DFT results

bare Al(111), Cl atom (bonded to Mo, and to Al of the surface; one of 2 alike) of intact adsorbed MoO2Cl2, coverage 0.91 per nm² / RPBE ΔSCF on r²SCAN+rVV10 geometries (remark: its lab check passed, but had no case like this; partly dissociated, with a bond stretched by over 18%; at best metastable, as a reacted form is lower) / core-level Cl 2p3/2 binding energy (from the Fermi level, calibrated to one measured line): 198.59 eV
free-standing (111) slab of polar orthorhombic (Pca21) HfO₂ with 5 cation layers, polar axis c, with 1 × (NH2⁻ added on the positive face and H⁺ added on the negative face) per 45 Å² cell / r²SCAN+rVV10 (remark: not checked against measurements) / surface energy (mean of both faces, relative to the crystal and free NH3 at 0 K): 1.36 J/m² / energy relative to the bulk monoclinic (P21/c) phase and free NH3 at 0 K: 427.1 meV per cation / energy of the crystal that it was cut from relative to the bulk monoclinic (P21/c) phase: 44.8 meV per cation / energy change from the bare film (per pair of charges put on the faces, taking up NH3, negative if favorable): -2.240 eV
amorphous phase of In-Ga-Zn-O with 2:1:1 cation stoichiometry, Zn atom (bonded to 3 O; 3.19 Å from the defect) at interstitial H (charge +1; as a hydroxyl; nearest metals In at 2.5 Å, Ga at 2.7 Å, In at 2.7 Å, In at 2.8 Å and In at 3.1 Å) / HSE06 on r²SCAN geometries (remark: such values missed their lab check; a learned potential made the glass) / quadrupole coupling C_Q of ⁶⁷Zn: 57.1 MHz
the reaction Ta(NH3)F4* → Ta(NH2)(HF)F3* on N-terminated ε-TaN(10-11) / r²SCAN+rVV10//rev-vdW-DF2 (remark: this method puts whole depositions too far uphill) / reaction energy (each species adsorbed separately): 0.95 eV
a free-standing (100) film of 12 cation layers cut from rock salt (Fm-3m) MgO, bare / r²SCAN+rVV10 (remark: not checked against measurements) / surface energy (mean of both faces): 1.28 J/m² / energy relative to the bulk rock salt (Fm-3m) phase: 117.0 meV per cation / magnitude of the difference between its faces' vacuum levels: 0.00 eV
stack of two identically oriented 1H-MoSe₂ monolayers with no lateral offset, at -4% biaxial strain, sites lettered from the bottom, anions in capitals / optB86b-vdW (remark: not checked against measurements; sensitive to the choice of valence shells) / energy relative to AbA BcB stacking: 62.42 meV per unit cell / interlayer spacing between the facing atomic planes: 3.794 Å
Nb3Br8 (R-3m) / r²SCAN+rVV10//rev-vdW-DF2 (remark: not checked against measurements; open d shells are described poorly without a U) / harmonic enthalpy of formation at 298 K (from solid Nb and Br2 gas at 1 bar): -1.334 eV/atom
amorphous SiO₂ film surface with an areal OH density of 4.1/nm², bis(ethylcyclopentadienyl)ruthenium adsorbed on a full inhibitor layer of HCOOH (bound by HCOOH + OH* → CHO2* + H2O; 4.1 per nm²), less one molecule per cell,, 1.45 nm² cell, gas at 10 Pa / transition-state theory on HSE06-D3(BJ)//r²SCAN+rVV10 (remark: not checked against measurements; one patch of a glass that a learned potential made; the slab has a lower form; with estimated vibrations) / log10 of the equilibrium fractional coverage by the intact molecule, ignoring reactions (250 °C): -6.5
removal of one chlorine atom from an isolated FeCl₂(CO)₃ molecule to leave FeCl(CO)₃ / r²SCAN-D4//ωB97X-D3(BJ) (remark: not checked against measurements; a ground state's spin is unsure) / bond dissociation energy at 0 K: 1.97 eV
a shorted capacitor of wurtzite AlN (0001) between Ti-ended TiN(111) electrodes, 10 cation planes thick, rock-salt TiN strained to fit the film, abrupt single-domain model, at the interface that the polarization points away from / r²SCAN+rVV10 (remark: not checked against measurements) / areal density of contacts from the film's N to the electrode's Ti: 12.0 per nm² / shortest length of contacts from the film's N to the electrode's Ti: 2.03 Å / mean length of contacts from the film's N to the electrode's Ti: 2.03 Å / areal density of contacts from the film's Al to the electrode's Ti: 36.0 per nm² / shortest length of contacts from the film's Al to the electrode's Ti: 3.17 Å / mean length of contacts from the film's Al to the electrode's Ti: 3.17 Å
S substituting for Ru at the Σ7 (321)[-111] symmetric tilt grain boundary in CsCl-type RuAl, 3.0 solute atoms per nm² / r²SCAN + Landauer transport (remark: this method missed its lab check on pure metals' clean boundaries; may not be converged) / specific resistance added to the clean boundary's: 0.62 fΩ m² / specific resistance: 1.74 fΩ m² / mean electron reflection probability: 70.4 % / Landauer conductance per area: 0.4046 ×10¹⁵ S/m²
antifluorite dirhodium phosphide, r2SCAN structure / LAK / ballistic conductance per area (across the (001) plane): 0.800 ×10¹⁵ S/m² / ballistic conductance per area (across the (110) plane): 0.768 ×10¹⁵ S/m² / ballistic conductance per area (across the (111) plane): 0.780 ×10¹⁵ S/m²